Computed values

crystal & system & theory & remark & F–Ir bond length to the surface [Å] & vertical position with respect to the top non-H surface atom prior to adsorption [Å] \\
\hline
bare Ir(111) & F atom (bonded to Ir of the surface) of the adsorbed product of the step WF6 → WF5* + F*, coverage 0.98 per nm² & r2SCAN+rVV10 & the product may have lower forms & 1.94 & 2.0 \\